Simulation summary

crystal & space group & case & functional & remark & CBM effective mass [m_0] \\
\hline
SbScAl$_{2}$O$_{6}$ & R3, No. 146 & - & GGA-PBEsol & - & 0.77 \\
Sr2AlTaO6 & P4/mmm & +0.75% biaxial strain in the (110) plane & r²SCAN & doubtful & 0.43 \\